First-principles data

Ru2TaZr (#123) / DFT-r2SCAN / slope of ln(magnetic moment) vs. ln(volume): 4.95 / bulk modulus of elasticity: 212 GPa
Zn2Sr2Sb2O (#194) / DFT-r2SCAN / C11: 107 GPa / C12: 44.3 GPa / C13: 28.2 GPa / C33: 84.6 GPa / C44: 38.1 GPa